Simulation summary

The reaction Mo(cht)(CO)3 → Mo(cht)(CO)2* + CO (Mo(cht)(CO)3 = tricarbonyl(cycloheptatriene)molybdenum) at a full inhibitor layer of (dimethylamino)trimethylsilane (bound by SiMe3(NMe2) + H* → SiC3H9* + C2H7N; 2.8 per nm²), less one molecule per cell, on amorphous SiO2 with 4.1 OH/nm² (simulation cell cross-section 1.45 nm²) was studied in optB88-vdW//r²SCAN+rVV10 (remark: not checked against measurements; from a constrained structure, not a true saddle; one patch of a glass that a learned potential made; the slab has a lower form), where its transition-state energy relative to the separated reactants equals 1.03 eV, its surface reaction barrier starting from the adsorbed state equals 2.03 eV and its ΔETS, inhibited minus uninhibited surface, each at its best site equals 0.62 eV.